DFT (LDA) predicts that a V_{Ni}^{×} center in CoNiSi4 (R-3m) (24-atom cell) has a density of electronic states g(E) within roughly 0.4 eV on either side of the Fermi level of 0.269 states/eV per atom.
DFT (r2SCAN) gives a Ga_{Si} center (site 3 of 3) in GeSi3C6 (Cm) (16.7% Ga) a density of electronic states g(E) within roughly 0.4 eV on either side of the Fermi level of 0.076 states/eV per atom.
DFT (LDA) predicts that WC-type tantalum nitride has a density of electronic states g(E) within roughly 0.4 eV on either side of the Fermi level of 0.059 states/eV per atom.
DFT (PBE) gives MgCuAg (Imma) a density of electronic states g(E) within roughly 0.4 eV on either side of the Fermi level of 0.380 states/eV per atom.